Calculations on RbKNa2Se2 (P4mm) with optB88-vdW yield a calculated band gap of 2.0 eV. Calculations on the (101) surface of Mg4Y5Zn (P4/mmm) (10.8 Å film) with DFT (r2SCAN) yield a calculated band gap of 0.0 eV.